Calculated properties

At the LAK on r2SCAN geometries level, InAlP2:Cd (P-4m2, [Cd] = 6.8×10²⁰ cm⁻³, 6.25% of In sites) (ordered alloy, periodic array of neutral dopants, at the undoped r2SCAN lattice, no spin-orbit coupling) (remark: the same calculation in HSE06 missed its lab check) shows an optical effective mass along c (undoped host with as many holes in rigid bands) of 0.775 m_e and an optical effective mass perpendicular to c (undoped host with as many holes in rigid bands) of 0.668 m_e.
According to r2SCAN, an In atom (bonded to 6 O; 2.69 Å from the defect) at interstitial H (charge +1; as a hydroxyl; nearest metals Ga at 2.6 Å, In at 2.7 Å, In at 2.7 Å, Ga at 3.0 Å and Zn at 3.4 Å) in amorphous InGaZnO4 (remark: not checked against measurements; a learned potential made the glass; includes a lasting rearrangement of the glass; without the cell's charged background, about 0.2 eV higher per unit of positive charge; with the core hole its sign may differ) has an initial-state In 1s binding-energy shift (relative to its element's mean in the defect-free film) of -0.11 eV and an initial-state In 1s binding-energy shift (relative to the same atom without the defect) of 0.04 eV.
At the r2SCAN level, O dopant at an Si lattice site, 1/2⟨110⟩{001} Lomer edge dislocation, in Si in Fd-3m, no. 227 (Burgers vector 1/2⟨110⟩, line along ⟨110⟩, glide plane (001), core structure: 5/7 ring, one defect per 15.4 Å of line) (remark: the crystal between the cell's cores is strongly sheared) shows a distance from O to its nearest atom (in the bulk, charge 0) of 1.69 Å, a Löwdin charge of O (in the bulk, charge 0) of -0.78 e and a relaxation volume (in the bulk, charge 0) of -13.0 Å³.
According to ωB97M-V//ωB97X-D3(BJ), the gas-phase protolysis Si(CH3)4 + PH3 → CH3Si(CH3)2PH2 + CH4 (remark: this method missed its lab check on activation energies) has an activation enthalpy at 298 K (from separated reactants, singlet path) of 287.7 kJ/mol.
According to HISS, Sn on In's site next to a vacancy of In in bixbyite In2O3 in Ia-3 (on the In site with 6 O neighbours at a mean 2.18 Å and the In site with 6 O neighbours at a mean 2.19 Å, net spin 1 μB at charge +1 and 0 μB at charge 0) (remark: one charge is never the lowest (negative U); such barriers missed their lab check, and real ones can be far lower) has a classical capture barrier from the configuration-coordinate curves (electron capture at charge +1) of 0.03 eV and a Marcus capture barrier (electron capture at charge +1) of 0.03 eV.
At the r2SCAN-D4//ωB97X-D3(BJ) level, the gas-phase dissociative electron attachment e⁻ + VO(OEt)3 → VO(OEt)2 + OEt⁻ (remark: not checked against measurements) shows a thermochemical threshold energy at 0 K of 2.27 eV.
At the r2SCAN+rVV10 level, a freestanding (011)-oriented ZrO2 thin film 6 cation layers thick, cut from the ferroelectric orthorhombic Pca2_1 phase (polar axis c, bare) (remark: this method missed its lab check; it may have no barrier to the lower form; only metastable) shows a change from the bulk in the spacing between cation layers 1 and 2 (counted from the polarization's positive face) of -3.8 %, a change from the bulk in the spacing between cation layers 2 and 3 (counted from the polarization's positive face) of 2.8 %, a change from the bulk in the spacing between cation layers 3 and 4 (counted from the polarization's positive face) of -5.6 %, a change from the bulk in the spacing between cation layers 4 and 5 (counted from the polarization's positive face) of 11.8 % and a change from the bulk in the spacing between cation layers 5 and 6 (counted from the polarization's positive face) of -17.0 %.
At the r2SCAN with HSE06 band edges level, Ge on Sb's site in Al8SbAs7 in F-43m (an ordered alloy, with the pure elements as reservoirs) (remark: not checked against measurements) shows a formation energy with Fermi level in mid gap of 0.80 eV and a most stable charge with Fermi level in mid gap of -1 e.
At the r2SCAN+rVV10 level, a C atom (bonded to H and 2 C, and to O of the surface) of intact adsorbed CpH on Ru(0001) surface with a 1/4 ML p(2×2) oxygen adlayer in hcp hollow sites (coverage 0.99 per nm²) (remark: a bond of the surface opens) shows a bond length C-H of 1.09 Å, a shortest bond length C-C of 1.53 Å, a longest bond length C-C of 1.55 Å, a bond length C-O (to the surface) of 1.44 Å and a height above the adsorbate-free surface's top heavy atom of 1.4 Å.
At the PBEsol (partly with r2SCAN force constants) + T-matrix and Boltzmann transport level, a substitutional iridium impurity in diamond-cubic Ge (charge -1, no free-carrier scattering) (remark: the same calculation in r2SCAN missed its lab check on dopants that give free carriers; rough, as its electronic state depends on the k-points; the host's gap nearly or wholly closes in this functional; the force constants are rough; sensitive to a small gap between the defect's levels) shows a lattice thermal conductivity at 300 K (1e17 defects/cm³) of 48.9 W/(m K), a lattice thermal conductivity at 300 K (1e18 defects/cm³) of 45.2 W/(m K), a lattice thermal conductivity at 300 K (1e19 defects/cm³) of 34.4 W/(m K), a lattice thermal conductivity at 300 K (1e20 defects/cm³) of 16.3 W/(m K) and a lattice thermal conductivity at 300 K (1e21 defects/cm³) of 4.45 W/(m K).
According to transition-state theory on r2SCAN+rVV10 with RPBE's prefactor, a single Bi adatom at an A step (with a square microfacet) of Ni(111) (remark: this method missed its lab check on barriers; the prefactor is assumed, and may be tenfold off) has a rate per path of descending the step by exchange (25 °C) of 9200 s⁻¹, a rate per path of descending the step by exchange (100 °C) of 380000 s⁻¹, a rate per path of descending the step by exchange (250 °C) of 2.7e+07 s⁻¹ and a rate per path of descending the step by exchange (400 °C) of 2.8e+08 s⁻¹.
According to LDA, cubic zinc-blende AlN with 4.17% of the cations substituted by B and 4.17% by Gd (stress-free, one quasi-random Al44B2Gd2N48 cell) (remark: not checked against measurements) has a lattice constant a of 4.350 Å.
At the PBEsol on HSE06 geometries level, Ag on Zn's site next to F on O's site in wurtzite ZnO in P63mc (charge +1, spin 1/2, about Cs symmetry, nucleus: F with 3 Zn at 2.08 to 2.11 Å, part of the defect, 2.58 Å from the atom with the most spin) shows a net spin on the atom (in its Voronoi cell) of 0.000 electrons.
According to r2SCAN with HSE06 band edges, Co on Ti's site in anatase TiO2 in I41/amd (with the pure elements as reservoirs) (remark: not checked against measurements) has a formation energy with Fermi level in mid gap of 7.72 eV and a most stable charge with Fermi level in mid gap of -1 e.
At the DD-PBE0 on r2SCAN geometries level, an additional aluminum atom in the amorphous As2Se3 matrix (Fermi level at mid-gap) (remark: the same calculation in r2SCAN missed its lab check; a learned potential made the glass; the guest binds to a flaw of the glass in some cells) shows a most stable charge state of 1 e.
At the rev-vdW-DF2 on r2SCAN+rVV10 geometries level, the reaction Si-O + H2S → Si-SH + H-O of one molecule with one Si-O bond in amorphous organosilica (SiCOH) with a quarter of its siloxane linkages replaced by Si-CH2-Si (represented by Si32C16O48H32) (at one 1.62 Å bond picked as typical, with the attacked Si bonded to 4 O, and the leaving O to 2 Si at an angle of 136° to the bond) (remark: the same calculation in r2SCAN+rVV10 missed its lab check on reaction energies; the glass is a bond-switching model) shows a reaction energy (from the free gas and the empty glass, negative if favourable) of 1.25 eV.
According to r2SCAN, a freestanding 0.63 nm thick membrane with (110) surface orientation, made of TaC in Fm-3m, no. 225 (4 atomic layers, 300 K, current along [1-10]) (remark: not checked against measurements) has a ballistic conductance per width (Fermi level shifted by -0.2 eV) of 6.28 G₀/nm, a ballistic conductance per width (Fermi level shifted by -0.1 eV) of 6.27 G₀/nm, a ballistic conductance per width (Fermi level shifted by +0.1 eV) of 5.74 G₀/nm and a ballistic conductance per width (Fermi level shifted by +0.2 eV) of 5.56 G₀/nm.
According to r2SCAN+rVV10//rev-vdW-DF2, the reaction SiH2Cl2* → SiH2Cl* + Cl* on Si-terminated IrSi(011) (axes b < a < c) precovered with 5.1 F per nm² (1.57 nm² cell) (remark: not checked against measurements; it may split as it lands) has a reaction energy (each species adsorbed separately) of -0.46 eV.
According to PBEsol ΔSCF on r2SCAN+rVV10 geometries, a Hf atom (bonded to 3 N and 5 C, and to F of the surface) of intact adsorbed HfCp(NMe2)3 on amorphous HfO2 bearing 6.7 fluorine atoms per square nanometer (coverage 0.84 per nm²) (remark: its lab check passed, but had no case like this; one small patch, and a learned potential made the glass; the surface is metastable, as it has a lower form; less sure for a transition metal in a compound) has a core-level Hf 4f7/2 binding-energy shift (relative to the substrate's own line) of 0.17 eV.
According to r2SCAN, a Ga atom (bonded to 4 O; 2.79 Å from the defect) at an O vacancy (charge +2; the missing O was bonded to 1 In and 2 Ga; nearest metals Ga at 2.1 Å, In at 2.2 Å, Ga at 2.6 Å, Ga at 2.8 Å and In at 3.6 Å) in amorphous In-Ga mixed oxide with a molar In-to-Ga ratio of 2:1 (remark: such values missed their lab check; a learned potential made the glass; includes a lasting rearrangement of the glass; the sign means little, as η is near 1) has a quadrupole coupling C_Q of ⁷¹Ga of 20.6 MHz and a field-gradient asymmetry η of 0.95.
According to r2SCAN, an O atom (neighbours Ga at 1.87 Å (which has 5 O), Ga at 1.91 Å (3 O), Zn at 1.98 Å (4 O); 2.33 Å from the defect) at an O vacancy holding one H (charge 0; as H on metal; the missing O was bonded to 2 Ga and 2 Zn; nearest metals Ga at 1.7 Å, Ga at 1.9 Å, Zn at 2.2 Å, Zn at 2.4 Å and Zn at 3.5 Å) in amorphous Ga-Zn oxide (Ga:Zn = 1:1) (remark: a learned potential made the glass; this form is never the stable one in HSE06) has a net s spin on the atom (in its PAW sphere) of 0.005 electrons and a net p spin on the atom (in its PAW sphere) of 0.052 electrons.
According to LAK on r2SCAN geometries, a Ga atom (bonded to 4 O; 3.55 Å from the defect) at an O vacancy holding one H (charge +1; as H on metal; the missing O was bonded to 2 Ga and 1 Zn; nearest metals Ga at 1.7 Å, Zn at 2.0 Å, Ga at 2.5 Å, Zn at 2.9 Å and Ga at 3.1 Å) in amorphous Ga-Zn mixed oxide with a molar Ga-to-Zn ratio of 2:1 (remark: such values missed their lab check; a learned potential made the glass; includes a lasting rearrangement of the glass) has a quadrupole coupling C_Q of ⁷¹Ga of 10.9 MHz.
At the r2SCAN+rVV10 level, Eu-doped monoclinic Hf0.5Zr0.5O2 (P21/c) with Eu on 12.5% of cation sites and charge-compensating vacancies on 3.12% of O sites (stress-free, one quasi-random Hf14Zr14Eu4O62 cell) shows an effective coordination number of Eu of 6.7, a mean bond length of Eu of 2.321 Å, an effective coordination number of Hf of 6.5, a mean bond length of Hf of 2.120 Å, an effective coordination number of Zr of 6.5 and a mean bond length of Zr of 2.138 Å.
At the rev-vdW-DF2 level, the band of the C-C stretch of CH bonded to two C (mixed with the bend of CH bonded to two C and Co; the highest in wavenumber of 4 such; 2 modes per cell) at the reacting site after the step aniline → NHPh* + H* (aniline dissociates at a bond to H) on bare Co(0001) (0.8 nm² cell) (remark: the product may have lower forms) shows a mean length of the stretching bonds of 1.439 Å.